LaRh2Zn4 [P42/mnm]
functional: DFT-r2SCAN
atomic volume: 17 Å3/atom

hexagonal Pd2SnSb [P-6m2, no. 187]
functional: r²SCAN+rVV10
mass per unit volume: 9.39 g/cm3
energy above the convex hull of competing phases: -3 meV per atom
energy of cohesion: 4.27 eV per atom
DOS at E_F: 0.35 per eV per atom

KAgZrS3 [Cmcm]
functional: DD-r²SCANH with spin-orbit coupling
calculated E_gap: 1.9 eV

rhombohedral Ba3Mn2O8 (barium manganate(V)) [R-3m, no. 166], (10-11) slab
functional: DFT-r2SCAN
surface energy per unit area: 0.7 J/m²